Simulation summary

With MACE-MPA-0 (machine-learned potential), we obtain for a neutral Au-on-Pd antisite (AuPd) in orthorhombic MgPd₂Au₅ [Pbam, No. 55] (32-site supercell, all Δμ = 0 relative to the elemental phases) a formation enthalpy of 0.4 eV.
With MACE-MPA-0 (machine-learned potential), we obtain for a neutral O-site vacancy (VO) in fluorite PuO₂ (O-rich limit, 24-atom supercell) a formation enthalpy of 3.8 eV.
Calculations on a neutral Al-on-Zn antisite (AlZn) (site 1 of 2) in tetragonal Zr₄Zn₃Al [P4/mmm, No. 123] (32-site supercell, all Δμ = 0 relative to the elemental phases) with r2SCAN meta-GGA yield a formation enthalpy of -0.3 eV.
With r2SCAN+D3(BJ), we obtain for a neutral Te vacancy (site 1 of 3) in Sb2STe2 [P-1] (30-atom cell, from the pure elements) a formation enthalpy of 1.3 eV.
With mBEEF, we obtain for a neutral P-on-Sb antisite (PSb) in rhombohedral ordered InP₀.₇₅Sb₀.₂₅ [R3m, No. 160] (32-site supercell, all Δμ = 0 relative to the elemental phases) (remark: doubtful: it includes the strain energy of another functional's geometry) a formation enthalpy of -0.5 eV.
Calculations on a neutral Rh-on-Ir antisite (RhIr) in orthorhombic Mo₂IrRh₅ [Amm2, No. 38] (32-site supercell, all Δμ = 0 relative to the elemental phases) with r2SCAN+SOC (remark: doubtful: it includes the strain energy of another functional's geometry) yield a formation enthalpy of 0.2 eV.
With HSE06 hybrid DFT, we obtain for a neutral Pd-site vacancy (VPd) (next to 6 Ni and 6 Pd) in monoclinic Pd₃Ni₂ [C2/c, No. 15] (Pd-rich limit, 30-atom supercell) (remark: doubtful: it includes the strain energy of another functional's geometry) a formation enthalpy of 1.0 eV.
Calculations on neutral interstitial O (Oᵢ) in tetragonal V₄CrCo [P4/mmm, No. 123] (24-site supercell, all Δμ = 0 relative to the elemental phases) with TM (remark: doubtful: it includes the strain energy of another functional's geometry) yield a formation enthalpy of -2.3 eV.
Calculations on a neutral Co-site vacancy (VCo) (site 1 of 3) in hexagonal Co₇Pd [P-6m2, No. 187] (Co-rich limit, 24-atom supercell) with HSE06 hybrid DFT (remark: doubtful: it includes the strain energy of another functional's geometry) yield a formation enthalpy of 0.4 eV.
With DFT (PBEsol), we obtain for a neutral Mg vacancy (14-fold site) in Mg3AgIn [Pm-3m] (30-atom cell, from the pure elements) (remark: doubtful) a formation enthalpy of 0.2 eV.
With HSE06 hybrid DFT, we obtain for a neutral Si-site vacancy (VSi) in orthorhombic Pd₅Si [Cmcm, No. 63] (Si-rich limit, 36-atom supercell) (remark: doubtful: it includes the strain energy of another functional's geometry) a formation enthalpy of 2.8 eV.
With AM05, we obtain for a neutral Rb-site vacancy (VRb) in orthorhombic ordered Cs₀.₅Rb₀.₅H [Cmmm, No. 65] (biaxially strained by +1.2% in the (110) plane, supercell of 32 atoms, pure-element chemical potentials) a formation enthalpy of 1.9 eV.